DFT results

junction of two fcc Cu(001) electrodes with 15.6 O atoms per nm² between them, stacking from bottom to top, close-packed rows parallel / PBEsol + Landauer transport (remark: the same calculation in r2SCAN missed its lab check on sharp joins of pure metals; an idealized interface; its magnetic state is unsure; a lower structure may exist) / spin-up areal resistance 6.43 fΩ m² / spin-down RA product 6.43 fΩ m²
the CsCl-type RuAl(110) / 28.6 O atoms per nm² / CsCl-type RuAl(110) junction, listed from the bottom up, close-packed rows parallel / r2SCAN + Landauer transport (remark: this method missed its lab check on sharp joins of pure metals; an idealized interface; tunneling, so only an order of magnitude; a lower structure may exist) / spin-up areal resistance 612 fΩ m² / spin-down RA product 573 fΩ m²